Calculated properties

## Cu4Au in C2/m
r²SCAN results
density of states at the Fermi energy: 0.26 per eV per atom

## AuBi2Se in R-3m
r²SCAN+rVV10 results
density of states at the Fermi energy: 0.46 per eV per atom

## Ag12 Ga1 Mg3 in P4/mmm, No. 123
r²SCAN results
density of states at the Fermi energy: 0.27 per eV per atom

## Cu3 Ir1 La4 in Pmm2, No. 25
r²SCAN results
density of states at the Fermi energy: 0.80 per eV per atom

## Pd1 Sr1 in P6₃/mmc, No. 194
r²SCAN results
density of states at the Fermi energy: 0.41 per eV per atom

## Co13 Ni3 in Amm2, No. 38
r²SCAN results
density of states at the Fermi energy: 0.73 per eV per atom

## Mg6Ni2Rh in Immm
r²SCAN results
density of states at the Fermi energy: 0.46 per eV per atom

## B2 Nb2 Ru5 Sc1 in Cmmm, No. 65
r²SCAN results
density of states at the Fermi energy: 0.40 per eV per atom

## Fe2 Pd1 Se4 in C2/m, No. 12
r²SCAN results
density of states at the Fermi energy: 0.61 per eV per atom

## Ba2 Ir1 N2 in I4/mmm, No. 139
r²SCAN results
density of states at the Fermi energy: 0.59 per eV per atom

## Pt4 Rh1 Ti1 in C2/m, No. 12
r²SCAN results
density of states at the Fermi energy: 0.78 per eV per atom

## Pt3 Zn2 in P4/mmm, No. 123
r²SCAN results
density of states at the Fermi energy: 0.39 per eV per atom

## B1 cadmium(II) telluride
r²SCAN+rVV10 results
density of states at the Fermi energy: 0.42 per eV per atom

## Cu1 Ni1 Sc1 Si2 in I4̄m2, No. 119
r²SCAN results
density of states at the Fermi energy: 0.36 per eV per atom

## CaAsP2 in P-1
r²SCAN results
density of states at the Fermi energy: 0.006 per eV per atom

## LaPdPtIn in P-6m2
r²SCAN results
density of states at the Fermi energy: 0.45 per eV per atom

## Co2 La2 Sn1 in C2/c, No. 15
r²SCAN results
density of states at the Fermi energy: 0.64 per eV per atom

## Mg1 Ni2 Zr2 in P4/mbm, No. 127
r²SCAN results
density of states at the Fermi energy: 0.64 per eV per atom

## H1 Pu1 Se1 in P6̄m2, No. 187
r²SCAN results
density of states at the Fermi energy: 0.13 per eV per atom

## Cu2 N1 Sr6 in P2₁/c, No. 14
r²SCAN results
density of states at the Fermi energy: 0.56 per eV per atom

## Ca2Rh2Cu in Immm
r²SCAN results
density of states at the Fermi energy: 0.49 per eV per atom

## MnNi14Ge in P4/mmm
r²SCAN results
density of states at the Fermi energy: 1.16 per eV per atom

## Mg2 P3 Rh5 in Cmc2₁, No. 36
r²SCAN results
density of states at the Fermi energy: 0.29 per eV per atom

## Cu4 Ga1 Sc5 in P4/mmm, No. 123
r²SCAN results
density of states at the Fermi energy: 0.67 per eV per atom